DFT results

Within PBEsol, the (010) surface of CdHg2SeTe2 (Cmc21) (3.9 Å film) is found to have a CBM depth below vacuum of 4.02 eV.
Within r²SCAN, the (101) surface of Ra2TeH2 (I4/mmm) (8.5 Å film) is found to have a CBM depth below vacuum of 0.52 eV.
Within PBEsol, the (100) surface of Rb2PdP2 (Cmcm) (13.0 Å film) is found to have a CBM depth below vacuum of 1.88 eV.
a (11-20)-oriented KGeO6I surface (P312) (film thickness 7.6 Å) was studied in r²SCAN, where its CBM depth below vacuum equals 5.51 eV.
Within HISS+SOC, a nanosheet of HfSSe (Cm) (thickness 1 layer) is found to have a CBM depth below vacuum of 4.85 eV.
a (010)-oriented double perovskite Ca2ScSbO6 surface (film thickness 11.3 Å) was studied in r²SCAN+D3(BJ)-ATM, where its CBM depth below vacuum equals 3.49 eV.
Within HSE06+D3(BJ), a sheet of InGa2TeSe2 (Cm) (2 layers) (remark: doubtful) is found to have a CBM depth below vacuum of 3.73 eV.
a (010)-oriented wurtzite-stannite Li2CdGeS4 surface (film thickness 13.6 Å) was studied in HSEsol, where its CBM depth below vacuum equals 3.22 eV.
Within HSE06, a (100)-oriented PtGeS surface (Pca21) (film thickness 11.7 Å) is found to have a CBM depth below vacuum of 4.77 eV.
A nanosheet of CuTeSeCl (P21/c) (3-layer-thick film) was studied in rVV10, where its CBM depth below vacuum equals 4.68 eV.
Within r²SCAN, a (010)-oriented SrTeO4 surface (P2/c) (film thickness 18.1 Å) is found to have a CBM depth below vacuum of 3.22 eV.
Silicon on the phosphorus site in a sheet of GeP (on 1 of 18 sublattice sites) was studied in HSE06 (remark: doubtful), where its CBM depth below vacuum equals 4.83 eV.